Computed values

With rev-vdW-DF2, we obtain for CH₃O on the hfac-covered Rh(211) surface (1.7 hfac nm⁻²) (1.78 nm² cell, hfac: hexafluoroacetylacetonate) (remark: this method missed its lab check on clean surfaces; the layer has a lower arrangement that the search missed; the search may have missed a lower arrangement of the layer) a formation energy w.r.t. CH₄(g) + H₂O(g) + H₂(g) of 0.36 eV.

With DFT-HSE06, we obtain for Cr on In's site in bixbyite In2O3 (Ia-3) (charge +2, spin 1/2, on the In site with 6 O at a mean 2.19 Å, about C2 symmetry, nucleus: In with 5 O at 2.14 to 2.17 Å, 3.47 Å from the atom with the most spin, mean of 2 alike) (remark: the isotropic part lacks core polarization) a ¹¹⁵In isotropic hyperfine constant of 39.1 MHz and a ¹¹⁵In anisotropic HF coupling A_aniso (A∥ = A_iso + 2A_aniso) of 1.21 MHz.

With RPBE//r2SCAN+rVV10, we obtain for the reaction NH3 → NH2* + H* (dissociative adsorption) on rutile TiO₂ (110) with no adsorbates (1.15 nm² cell) (remark: not checked against measurements; sensitive to the slab's thickness) an adsorption energy prior to reaction, negative for binding of -0.69 eV and a ΔE_rxn from the separated reactants to the product of 0.06 eV.

Calculations on an Al atom (in C4H10AlO; bonded to O and C, and to 2 Ir of the surface) of the adsorbed product of the step AlMe2(OiPr) → AlMe(OiPr)* + Me* on adsorbate-free Ir (111) facet (coverage 0.98 per nm²) with PBEsol ΔSCF on r2SCAN+rVV10 geometries (remark: not checked against measurements; the product may have lower forms) yield a core-level Al 2p3/2 binding-energy shift (relative to Al bonded to O and 2 C in gaseous AlMe2(OiPr), after adding the adsorbate-free surface's work function) of -1.27 eV.